Calculated properties

clean TiN(100) surface, reaction Ru(chd)(CO)3 → C9H7O3Ru* + H* (by C-H scission, on the surface's metal atoms; Ru(chd)(CO)3 = tricarbonyl(1,3-cyclohexadiene)ruthenium) at a full inhibitor layer of ethanol (bound by EtOH → C2H5O* + ½ H2; 6.7 per nm²), 1.78 nm² cell
functional: r2SCAN+rVV10
remark: not checked against measurements; from a constrained structure, not a true saddle
apparent activation energy relative to the separated reactants: 2.95 eV
shift of the transition-state energy by the inhibitor, inhibited less uninhibited surface, each at its best site: 3.29 eV

methylated a-SiO<sub>2</sub> (SiOCH model) with 2.8 Si-CH<sub>3</sub> and 1.4 OH per nm², reaction [C7H18NO2Si]* + Ru(tmm)(CO)3 → [C7H18NO2Si]Ru(tmm)(CO)2* + CO (Ru(tmm)(CO)3 = tricarbonyl(trimethylenemethane)ruthenium) at a full inhibitor layer of (3-aminopropyl)triethoxysilane (bound by APTES + H* → SiC7H18NO2* + C2H6O; 0.7 per nm²), 1.45 nm² cell
functional: optB88-vdW//r2SCAN+rVV10
remark: not checked against measurements; an unconfirmed saddle; one patch of a glass that a learned potential made; the slab may have a lower form
apparent activation energy relative to the separated reactants: 0.94 eV
reaction barrier from the adsorbed state: 1.82 eV

amorphous MoO<sub>3</sub> slab with a surface OH density of 4.1 per nm², modeling the native oxide on molybdenum, reaction O-H* + Ru(EtCp)2 → O-Ru(EtCp)* + EtCpH (Ru(EtCp)2 = bis(ethylcyclopentadienyl)ruthenium) at a full inhibitor layer of ethanol (bound by EtOH + OH* → C2H5O* + H2O; 3.4 per nm²), less one molecule per cell,, 1.46 nm² cell
functional: optB88-vdW//r2SCAN+rVV10
remark: not checked against measurements; from a constrained structure, not a true saddle; one patch of a glass that a learned potential made
apparent activation energy relative to the separated reactants: 0.14 eV
shift of the transition-state energy by the inhibitor, inhibited less uninhibited surface, each at its best site: 0.50 eV

OH-covered m-HfO<sub>2</sub>(-111) (terminal hydroxyls: 2.3 nm⁻², bridging hydroxyls: 2.3 nm⁻²), reaction O-[C3H9Si]* + Ru(EtCp)2 → O-Ru(EtCp)* + [C3H9Si]EtCp (Ru(EtCp)2 = bis(ethylcyclopentadienyl)ruthenium) at a full inhibitor layer of (dimethylamino)trimethylsilane (bound by SiMe3(NMe2) + H* → SiC3H9* + C2H7N; 3.1 per nm²), 1.31 nm² cell
functional: optB88-vdW//r2SCAN+rVV10
remark: not checked against measurements; from a constrained structure, not a true saddle
apparent activation energy relative to the separated reactants: 5.15 eV

bare Cu(111), reaction Rh(acac)3 → C15H20O6Rh* + H* (by C-H scission; Rh(acac)3 = tris(acetylacetonato)rhodium), 1.48 nm² cell
functional: rev-vdW-DF2//r2SCAN+rVV10
remark: r2SCAN+rVV10 missed its lab check on barriers
apparent activation energy relative to the separated reactants: 0.39 eV

bare W(110), reaction Mo(cht)(CO)3 → C10H7MoO3* + H* (by C-H scission; Mo(cht)(CO)3 = tricarbonyl(cycloheptatriene)molybdenum) at a full inhibitor layer of aniline (bound by aniline → C6H6N* + ½ H2; 2.7 per nm²), less one molecule per cell,, 1.48 nm² cell
functional: optB88-vdW//r2SCAN+rVV10
remark: not checked against measurements
apparent activation energy relative to the separated reactants: -0.64 eV
reaction barrier from the adsorbed state: 0.51 eV
shift of the transition-state energy by the inhibitor, inhibited less uninhibited surface, each at its best site: 4.08 eV
ΔE<sub>rxn</sub> (separated reactants → adsorbed products): -1.62 eV

a-Ta<sub>2</sub>O<sub>5</sub> (4.7 OH/nm²) bearing O-Ru(EtCp)* formed by O-H* + Ru(EtCp)(dmpd) → O-Ru(EtCp)* + Hdmpd, reaction Ru(EtCp)* + H2 → RuH(EtCp)* + H* (with that H on an atom that held the fragment), 1.27 nm² cell
functional: rev-vdW-DF2//r2SCAN+rVV10
remark: not checked against measurements; one patch of a glass that a learned potential made; the precursor's own reaction is doubtful; the slab has a lower form
apparent activation energy relative to the separated reactants: 0.81 eV
ΔE<sub>rxn</sub> (separated reactants → adsorbed products): 0.16 eV

bare c-TaN(100) (distorted), reaction HfCp(NMe2)3 → Hf(C5H5)(NMe2)2* + NMe2* (HfCp(NMe2)3 = (cyclopentadienyl)tris(dimethylamido)hafnium), 1.54 nm² cell
functional: r2SCAN+rVV10
remark: this method missed its lab check on barriers; a structure isn't fully relaxed; the ideal slab's distortion is peculiar to this cell
apparent activation energy relative to the separated reactants: -3.23 eV

bare Ru(0001), reaction AlEt3 → AlEt2* + Et* (AlEt3 = triethylaluminium) at a full inhibitor layer of butanethiol (bound by BuSH → C4H9S* + ½ H2; 5.7 per nm²), less one molecule per cell,, 1.57 nm² cell
functional: r2SCAN+rVV10
remark: not checked against measurements; the top may be a constrained point on the way into the layer
apparent activation energy relative to the separated reactants: 0.03 eV

disordered RuO<sub>2</sub> layer on Ru(0001), with 3.8 OH per nm² (a model of ruthenium's native oxide), reaction HfCl4 → HfCl3* + Cl* at a full inhibitor layer of 3-hexyne (bound by hexyne → C6H10*; 0.6 per nm²), 1.57 nm² cell
functional: optB88-vdW//r2SCAN+rVV10
remark: not checked against measurements; its electronic state is in doubt; one patch of a glass that a learned potential made
apparent activation energy relative to the separated reactants: -2.09 eV
reaction barrier from the adsorbed state: 0.30 eV
shift of the transition-state energy by the inhibitor, inhibited less uninhibited surface, each at its best site: -0.23 eV
ΔE<sub>rxn</sub> (separated reactants → adsorbed products): -2.10 eV

bare molybdenum(110), reaction InCp → C5H4In* + H* (by C-H scission; InCp = (cyclopentadienyl)indium) at a full inhibitor layer of aniline (bound by aniline → C6H6N* + ½ H2; 2.6 per nm²), 1.54 nm² cell
functional: rev-vdW-DF2//r2SCAN+rVV10
remark: not checked against measurements; an unconfirmed saddle; the inhibitors move aside, over an unknown barrier
apparent activation energy relative to the separated reactants: 1.64 eV
reaction barrier from the adsorbed state: 2.13 eV
shift of the transition-state energy by the inhibitor, inhibited less uninhibited surface, each at its best site: 3.64 eV

Si0.5Ge0.5(100), with OH on each dimer's Si and H on its Ge, on alternate sides of the row, reaction MoO2Cl2 → MoOCl2(H)* + O* (in which the surface's Si-Ge bond parts, with what it took from the surface in brackets) at a full inhibitor layer of (dimethylamino)trimethylsilane (bound by SiMe3(NMe2) + H* → SiC3H9* + C2H7N; 3.3 per nm²), less one molecule per cell,, 1.22 nm² cell
functional: HSE06-D3(BJ)//r2SCAN+rVV10
remark: not checked against measurements; a structure isn't fully relaxed; from a constrained structure, not a true saddle; one random arrangement of the alloy
apparent activation energy relative to the separated reactants: 0.14 eV
reaction barrier from the adsorbed state: 1.09 eV
shift of the transition-state energy by the inhibitor, inhibited less uninhibited surface, each at its best site: 0.13 eV